Calculated properties

A pair made of B substituting for Si and an O vacancy in α-quartz SiO2 (P3221, #154) (charge-state-specific ground-state geometry) was studied in HSE06 hybrid DFT (remark: the pair may not be bound; not checked against measurements), where its (0/−) thermodynamic transition level above the valence band edge equals 5.34 eV, its pressure coefficient of ε(0/-1) − EV equals -108 meV/GPa and its d[EC − ε(0/-1)]/dP equals 213 meV/GPa.

Within DFT-LDA, w-AlN:In with In at 8.33% of cation sites (biaxially strained (-3%) (0001) film, single Al44In4N48 SQS, coherent polarization reversal through the layered hexagonal phase) (remark: not checked against measurements) is found to have a polarisation switching barrier of 720.5 meV per formula unit, a reaction energy of polarization switching, E_final − E_initial, without dopant rearrangement of 0.0 meV per formula unit and a Ps along c (ΔP/2) of 149.3 μC/cm².

Within HSE06 hybrid DFT, NH3 on S's site in free-standing monolayer 2H-MoS2 (remark: the same atoms are lower as another defect; such values missed their lab check) is found to have a (+/0) thermodynamic transition level above the valence band edge of 0.40 eV, a (+/0) thermodynamic transition level below the conduction band edge of 1.82 eV, a Fermi-level position of the +1/0 charge-state transition, with the vacuum level as zero of -5.97 eV, a (0/−) thermodynamic transition level above the valence band edge of 1.93 eV, a (0/−) thermodynamic transition level below the conduction band edge of 0.29 eV and a Fermi-level position of the 0/-1 charge-state transition, with the vacuum level as zero of -4.44 eV.

Co on Rh(100) in pseudomorphic registry was studied in RPBE (remark: the same calculation in r2SCAN+rVV10 missed its lab check on wetting), where its energy change per atom on transferring metal from its unstrained bulk to monolayer 1 (negative when it wets) equals 0.13 eV, its formation energy per atom of monolayer 2 relative to the unstrained bulk metal equals 0.04 eV, its formation energy per atom of monolayer 3 relative to the unstrained bulk metal equals 0.06 eV, its Δγ = (EML/sub − E_sub − N E_bulk)/A equals 0.28 J/m², its Eb per atom at 1 ML vs. free atoms (positive = bound) equals 4.22 eV and its overlayer-to-subsurface energy difference per atom, E_sub − E_surf, for the first ML capped by one substrate layer equals -0.09 eV.

Within ωB97M-V/SMD//B3LYP-D4, the first transition state in the aqueous cleavage of the Si-Cl bond of Si(OH)3-Cl by water (3 further explicit waters, in pure water, associative path; at this point: Si-O forms) is found to have a WBI(Si–Cl_leaving) of 0.71, an IAO charge on the central Si atom of 1.76 e, an IAO-derived partial atomic charge on the Cl being displaced of -0.47 e and a Wiberg bond index of the forming Si–O bond of 0.23.

Within LDA on r2SCAN+rVV10 geometries, a vacancy on the O sublattice at the 180° ferroelectric domain wall on (010) in polar orthorhombic (Pca2₁) HfO2 (defect of charge +2 at the 4-coordinated O site (0.25, 0.25, 0.25) in paraelectric parent coordinates, one per 53 Å² of wall, tetragonal pattern unreversed, polar layers unshifted, oxygen staying within its cation tetrahedron as the wall advances) (remark: not checked against measurements; the wall slides freely from some places; uncorrected for its images' field, which can attract the wall) is found to have an overall energy barrier for the domain wall to pass the defect, easier direction of 1.049 eV and an overall energy barrier for the domain wall to pass the defect, harder direction of 1.049 eV.

Within HSE06 hybrid DFT, the beta-Ga2O3 (001) twin GB (remark: from thin grains and few k-points, so it can be tenths of an eV off; the two grains' band edges are offset, which narrows the gap) is found to have a theoretical E_gap of 2.47 eV, a highest occupied level relative to the bulk VBM of -0.05 eV and a lowest empty level relative to the bulk CBM of 0.18 eV.

Within DD-PBE0, one extra H2O molecule (intact or dissociated into two OH groups) in amorphous In-Ga-Zn-O (In:Ga:Zn = 4:2:3) (remark: a learned potential made the glass; not checked against measurements, and a related check on crystals missed) is found to have a standard deviation over sites beside voids of the energy as two hydroxyls less that as the whole molecule of 0.29 eV.

A Ge vacancy in zinc-blende Si0.5Ge0.5 (F-43m, #216) (an ordered alloy, charge -2, spin 1, about D2d symmetry, nucleus: Si with 4 Ge at 2.40 to 2.44 Å, 4.24 Å from the atom with the most spin, mean of 4 alike) was studied in HSE06 hybrid DFT (remark: a lower, rearranged state exists; the state is in doubt), where its net spin within the atom's Voronoi cell equals 0.039 electrons, its site-projected net spin of s character (PAW sphere) equals 0.004 electrons, its integrated p spin density inside the atomic PAW sphere equals 0.014 electrons and its integrated d spin density inside the atomic PAW sphere equals 0.001 electrons.

The reaction C2H2N3* + H* → triazole at a full inhibitor layer of 1,2,4-triazole (bound by triazole + OH* → C2H2N3* + H2O; 2.7 per nm²) on amorphous Al2O3 with 7.2 OH/nm² (lateral cell area: 1.11 nm²) was studied in rev-vdW-DF2//r2SCAN+rVV10 (remark: r2SCAN+rVV10 missed its lab check on layers' densities and losses; one patch of a glass that a learned potential made; the slab has a lower form), where its reaction barrier equals 2.23 eV, its reaction energy before product desorption equals 1.00 eV, its ΔEr (gaseous product desorbed) equals 2.63 eV and its by-product desorption energy equals 1.63 eV.

Within r2SCAN+rVV10, w-ZnO:Mg with Mg at 16.7% of cation sites ((0001) growth plane, +2% biaxial strain, disorder represented by a single quasi-random Zn40Mg8O48 supercell) (remark: not checked against measurements) is found to have a thickness coupling coefficient kt² of 18.1 %.

hydrogen interstitial (H_i) in amorphous In-Ga oxide with In:Ga = 3:1 (mean of the values at the individual sites) was studied in DD-PBE0 (remark: a learned potential made the glass; not checked against measurements; some of its traps are shallow in r2SCAN, and may ionise in a larger cell), where its ΔE(hydride → OH beside 2 trapped e⁻, q = -1) equals -0.51 eV.

Within PBEsol on r2SCAN geometries, an extra Cu atom in borosilicate glass with four B to 15 Si (charge +2, Fermi level at mid-gap, mean over cells' lowest sites) (remark: not checked against measurements; the glass is a bond-switching model) is found to have a solution energy relative to bulk Cu of 5.46 eV and a solution energy referenced to the isolated Cu atom of 1.39 eV.

a single adatom of Ru on W(110) with one quarter of its top-layer sites taken by Zn was studied in transition-state theory on r2SCAN+rVV10 (remark: not checked against measurements; the added element's arrangement is assumed), where its rate constant k_hop(25 °C) per path, easiest direction equals 1.1e-13 s⁻¹, its rate constant k_hop(100 °C) per path, easiest direction equals 1.4e-08 s⁻¹, its rate constant k_hop(250 °C) per path, easiest direction equals 0.0085 s⁻¹ and its rate constant k_hop(400 °C) per path, easiest direction equals 14 s⁻¹.

the gas-phase dissociative electron attachment e⁻ + HfH(NMe2) → HfH + NMe2⁻ was studied in r2SCAN-D4//ωB97X-D3(BJ) (remark: not checked against measurements; the spin-orbit correction may lower a closed shell slightly too much), where its 0 K thermochemical threshold energy equals 3.60 eV.

the first transition state in the aqueous cleavage of the Al-N bond of Al(OH)2(H2O)-NHAl(OH)2(H2O) (a cluster model of AlN) by HF2⁻ (3 further explicit waters, etchant at 1 mol/L, a path on which the metal first binds the new group; at this point: Al-F forms) was studied in ωB97M-V/SMD//B3LYP-D4, where its WBI(Al–N_leaving) equals 0.46, its IAO charge on the central Al atom equals 1.52 e, its IAO-derived partial atomic charge on the N being displaced equals -1.06 e and its Wiberg bond index of the forming Al–F bond equals 0.13.

Within HSE06 (partly with r2SCAN force constants) + T-matrix and Boltzmann transport, O substituting for As in ZB GaAs (charge state +1, free-carrier scattering neglected, defect concentration 1 × 10²⁰ cm⁻³) (remark: the same calculation in r2SCAN missed its lab check on dopants that give free carriers; the defect's scattering is probably a little low) is found to have a suppression of the phonon thermal conductivity at 300 K of 50 % and a defect-induced thermal resistivity at 300 K of 21 m K/kW.

An O atom (bonded to 1 In and 3 Zn at 1.95 to 2.21 Å) in amorphous In-Zn oxide (In:Zn = 1:3) (defect-free, quenched sample 2) was studied in r2SCAN meta-GGA (remark: such values missed their lab check; a learned potential made the glass), where its C_Q(¹⁷O) equals -2.16 MHz and its ηQ equals 0.70.

an isolated pair of neutral V and Rb atoms (lowest electronic state found, head-on collision, by centre-of-mass energy) was studied in scalar-relativistic ωB97M-V (remark: not checked against measurements), where its distance of closest approach r0 at E = 1 eV equals 2.213 Å, its distance of closest approach r0 at E = 3 eV equals 1.931 Å, its distance of closest approach r0 at E = 10 eV equals 1.631 Å, its distance of closest approach r0 at E = 30 eV equals 1.354 Å, its distance of closest approach r0 at E = 100 eV equals 1.058 Å and its distance of closest approach r0 at E = 300 eV equals 0.811 Å.

An O atom (bonded to 3 In and 1 Ga; 3.60 Å from the defect) at interstitial H (charge +1; as a hydroxyl; nearest metals In at 2.6 Å, In at 2.7 Å, In at 2.7 Å, In at 3.0 Å and Ga at 3.0 Å) in amorphous In-Ga mixed oxide with a molar In-to-Ga ratio of 1:1 was studied in HSE06 on r2SCAN geometries (remark: such values missed their lab check; a learned potential made the glass; includes a lasting rearrangement of the glass), where its C_Q(¹⁷O) equals -3.39 MHz.

Within HSE06 on r2SCAN geometries, an O atom (bonded to 2 In, 1 Ga and 1 Zn; 2.74 Å from the defect) at an O vacancy (charge 0; the missing O was bonded to 1 In, 1 Ga and 1 Zn; nearest metals Ga at 1.5 Å, Zn at 1.7 Å, In at 2.3 Å, Zn at 3.0 Å and Zn at 3.2 Å) in reduced-density amorphous InGaZnO4 (ρ = 5.24 g cm⁻³) (remark: such values missed their lab check; a learned potential made the glass; the structure isn't a minimum in HSE06) is found to have a C_Q(¹⁷O) of 4.23 MHz.

COS adsorbed on bare Mo(110) (coverage 0.89 per nm², intact) was studied in r2SCAN+rVV10 (remark: partly dissociated, with a bond stretched by over 18%; at best metastable, as a reacted form is lower in r2SCAN+rVV10), where its net Bader charge of the adsorbate equals -1.53 e and its ΔWF on adsorption equals 0.12 eV.

Within transition-state theory on optB88-vdW//r2SCAN+rVV10, H2 adsorbed on a full inhibitor layer of ethanol (bound by EtOH + OH* → C2H5O* + H2O; 5.6 per nm²) on Cu2O(100) with a bridging OH density of 5.6 nm⁻², as a model of the native oxide on Cu (10 Pa gas pressure, 1.43 nm² cell) (remark: r2SCAN+rVV10 missed its lab check on layers' densities and losses) is found to have a log10 of the equilibrium fractional coverage of the molecular (non-dissociated) precursor state at 250 °C, ignoring its reactions of -6.6.

Within HSE06//r2SCAN+rVV10, the reaction HF(g) → HF(surface, split or whole) on hydroxylated m-ZrO2(-111) (4.5 bridging OH/nm²) after adsorption of 6.0 HF/nm² (lateral cell area of 1.33 nm²) (remark: not checked against measurements; a rebuilt layer, which a real surface needn't reach) is found to have a mean ΔE_rxn from zero up to this coverage of -1.35 eV and an average ΔE of reaction over the coverage range from 4.5 per nm² to the present coverage of -0.61 eV.

the gas-phase dissociation GeCl3(OiPr) → GeCl3 + OiPr was studied in PBE0-D3(BJ)//ωB97X-D3(BJ) (remark: not checked against measurements), where its bond dissociation energy at 0 K equals 3.51 eV.

An In atom (neighbours O at 2.08, 2.10, 2.12 and 2.14 Å; nearest metal Ga at 2.99 Å; 1.84 Å from the defect) at an O vacancy holding one H (charge 0; as H on metal; the missing O was bonded to 3 In and 1 Zn; nearest metals Ga at 1.7 Å, In at 1.8 Å, In at 2.3 Å, Zn at 2.9 Å and In at 3.6 Å) in a-In–Ga–Zn–O with cation ratio In:Ga:Zn = 2:1:1 was studied in LAK on r2SCAN geometries (remark: a learned potential made the glass; this form is never the stable one in HSE06), where its spin-up minus spin-down s-electron count in the atomic PAW sphere equals 0.016 electrons, its p component of the local spin magnetization in the PAW sphere equals 0.018 electrons and its d contribution to the atomic spin moment inside the PAW sphere equals 0.010 electrons.

the gas-phase reaction SiCpF3 → SiCpF2 + F was studied in a collision-limit estimate on ωB97M(2)//PBE0-D3(BJ) (remark: not checked against measurements), where its log10 of an upper bound on the high-pressure rate constant in s⁻¹ at 200 °C equals -56.5, its log10 of an upper bound on the high-pressure rate constant in s⁻¹ at 300 °C equals -43.5 and its log10 of an upper bound on the high-pressure rate constant in s⁻¹ at 400 °C equals -34.4.

Within r2SCAN meta-GGA, an O atom (neighbours In at 2.07 Å (which has 4 O), In at 2.11 Å (5 O), In at 2.17 Å (6 O); 2.59 Å from the defect) at an O vacancy holding one H (charge +1; as H on metal; the missing O was bonded to 3 In; nearest metals In at 1.9 Å, In at 2.3 Å, In at 2.4 Å, In at 3.4 Å and In at 4.0 Å) in amorphous In2O3 (a-In2O3) (remark: such values missed their lab check; a learned potential made the glass) is found to have a C_Q(¹⁷O) of 5.99 MHz and a ηQ of 0.56.

Within a collision-limit estimate on CCSD(T)//PBE0-D3(BJ), the gas-phase reaction SeMe(iPr) → SeMe + iPr (remark: not checked against measurements) is found to have a log10 of an upper bound on the high-pressure rate constant in s⁻¹ at 200 °C of -9.2, a log10 of an upper bound on the high-pressure rate constant in s⁻¹ at 300 °C of -4.3 and a log10 of an upper bound on the high-pressure rate constant in s⁻¹ at 400 °C of -0.8.

Within r2SCAN on r2SCAN+rVV10 geometries, 2H-MoTe2 (P63/mmc) with Nb on 3.12% of the Mo sites (4.1×10²⁰ cm⁻³) (bulk layered crystal, periodic array of neutral dopants, at the undoped r2SCAN+rVV10 lattice) (remark: not checked against measurements) is found to have a change in the hole Fermi energy due to spin-orbit coupling (measured down from the valence band edge, rigid-band undoped host, same hole count) of -0.017 eV.

OH⁻-mediated Si–O bond scission in the SiO2 model cluster Si(OH)2F-OSiH3 in water (1 further explicit water, etchant at 1 mol/L, associative path) was studied in DLPNO-CCSD(T)/CBS//B3LYP-D4 plus ωB97M-V/SMD solvation (remark: this method missed its lab check; with so few waters the separated reactants lie too high, so the etchant seems too reactive), where its free energy of activation ΔG_act (25 °C, max. rise from reactants or any prior minimum) equals 52.6 kJ/mol and its log10 of the pseudo-first-order Eyring rate constant per bond in s⁻¹ at 25 °C and 1 mol/L etchant equals 3.6.

Hf0.5Zr0.5O2 in the tetragonal P42/nmc phase with 6.25% silicon substitution on the cation sublattice (film constrained in plane to the (111) net of the polar phase, biaxially strained by +2%, own lowest-energy orientation, alloy modeled by one Hf15Zr15Si2O64 SQS) was studied in r2SCAN+rVV10 (remark: not checked against measurements; the tetragonal cell is distorted, and is tetragonal only on average), where its theoretical band gap (counting any defect levels) equals 4.62 eV.